1. Y4FeGa12 [Im-3m]: DFT-PBE enthalpy of formation -0.54 eV per atom
2. GeSi3O8 [Cmmm]: DFT-PBEsol unit cell dimension a 5.987 angstrom, lattice parameter b 6.033 angstrom, cell length c 5.474 angstrom, ρ 4.785 g/cm³, mean distance to the closest neighbouring atom 1.783 angstrom, d_min(O–first shell) 1.765 angstrom
3. CdPbO2 [P4mm]: rev-vdW-DF2 unit cell dimension a 4.263 angstrom, cell length c 3.924 angstrom, ρ 8.188 g/cm³, mean distance to the closest neighbouring atom 2.266 angstrom, d_min(Cd–first shell) 2.219 angstrom, longest Cd bond length in the first coordination shell 2.219 angstrom
4. Pb2HgGa2O6 [R-3m]: MACE-MPA-0 (machine-learned potential) C44 2.84 GPa
5. rock salt indium mononitride: DFT-r2SCAN K_0 186 GPa [measured: bulk modulus = 170 GPa (rocksalt)]
6. TaAl12 [No. 204]: r2SCAN+rVV10 calculated VBM–CBM gap 0.00 eV
7. GaB5N3P3 [No. 156], at 1.5 GPa: r2SCAN+D3(BJ) electronic density of states near the Fermi level (within about 0.4 eV) 0.092 states/eV per atom
8. Fe2OS [No. 156]: DFT-PBEsol (remark: not the ground state; doubtful) electronic density of states near the Fermi level (within about 0.2 eV) 0.626 states/eV per atom, Fermi-surface average of v_F 2.391 10⁵ m/s, spin polarization near the Fermi level 30.20 %, highest spin magnetic moment among all atomic sites 1.751 μ_B